Calculated properties

Formula & Symmetry & Case & Functional & Remark & Hole effective mass m$_h$* harmonically averaged over directions [m_e] \\
\hline
Cu2ZrSe2Te & Imm2 & - & LDA & doubtful & 0.634 \\
C8H26Al2N4 & P-1 & at 1.5 GPa & GLLB-SC & doubtful & 3.252 \\
Ca2 Hf2 O8 Zr1 & C2/m & - & TASK & doubtful & 2.275 \\
Fe4 S1 Sb4 Se3 & P1 & under 20 GPa & r2SCAN & doubtful & 0.789 \\